{"compound": "BaCaFe4O8(0001) slab", "space_group": "P-31m", "system": "outermost layer a half layer of Ca, subsurface 3 O, from the bulk band edges", "method": "r²SCAN+U", "electron affinity [eV]": 0.52}